Simulation summary

Compound & System & Theory & Remark & Result \\
\hline
ZrO$_2$:Be (Pca2₁, 6.25% cation-site substitution, 3.12% of O sites vacant for charge balance) & cell and ions relaxed to zero stress, single Zr$_{30}$Be$_2$O$_{62}$ SQS cell & LDA & - & average clamped static dielectric constant 22.8; κ along the long axis a (static, fixed strain) 20.1; κ along b (static, fixed strain) 24.2; ε$_c$ at fixed strain (static, polar axis) 24.2 \\
rutile-phase TiO$_2$ with 1 substitutional Si on the Ti sublattice per 8-formula-unit supercell & stress-free, space group C2/m, the ideal rutile cell's axes a ≤ b, single domain at 0 K and fixed strain & LDA & the same calculation in r2SCAN+rVV10 missed its lab check; undoped rutile TiO2 comes out much too soft & mean static relative permittivity 94.6; a-axis static dielectric constant 80.6; static permittivity in the b direction 80.6; static relative permittivity along the c axis 123 \\
Pca2₁ ZrO$_2$ with La on 6.25% and Ta on 6.25% of the cation sites & (001) film, ε$_{xx}$ = ε$_{yy}$ = -2%, single SQS cell (Zr$_{28}$La$_2$Ta$_2$O$_{64}$) & r2SCAN+rVV10 & not checked against measurements & average clamped static dielectric constant 25.5; out-of-plane static relative permittivity of the film, strain-clamped 28.8; average ion-clamped dielectric constant ε$_∞$ 5.09; κ along the long axis a (static, fixed strain) 21.3; κ along b (static, fixed strain) 26.4; ε$_c$ at fixed strain (static, polar axis) 28.8 \\
ZrO$_2$:La (Pca2₁, 6.25% cation-site substitution, 1.56% of O sites vacant for charge balance) & (111) film, ε$_{xx}$ = ε$_{yy}$ = -1%, single SQS cell (Zr$_{30}$La$_2$O$_{63}$) & PBEsol & not checked against measurements & average clamped static dielectric constant 26.9; out-of-plane static relative permittivity of the film, strain-clamped 27.8; average ion-clamped dielectric constant ε$_∞$ 5.47; κ along the long axis a (static, fixed strain) 23.1; κ along b (static, fixed strain) 28.3; ε$_c$ at fixed strain (static, polar axis) 29.1 \\